DFT results

optB86b-vdW gives cubic N3 O1 Zr4 in Pm$\bar{3}$m, no. 221 an E$_f$ of -2.12 eV per atom.
r2SCAN meta-GGA predicts that YPt5Al2 in I4/mmm has an E$_f$ of -1.14 eV per atom.
r2SCAN+U gives triclinic Al7 Ca4 Cr2 O24 Si1 Y2 in P1, no. 1 a bulk modulus B$_0$ of 164 GPa.
r2SCAN meta-GGA predicts that V2F7 in Pbcn has an E$_f$ of -3.18 eV per atom.